Simulation summary

Compound  Case  Functional  Remark  Smallest bond length between O of the adsorbate and Mo of the surface [Å]  d(C–H) in the adsorbate [Å]  d(C–O) in the adsorbate [Å]  d(O–H) in the adsorbate [Å]
CH$_3$OH on Mo(321) in the presence of preadsorbed Cp (2.4 × 10¹⁴ cm⁻²)  1.67 nm² cell  rev-vdW-DF2  the layer has a lower arrangement that the search missed  2.43  1.10  1.45  1.01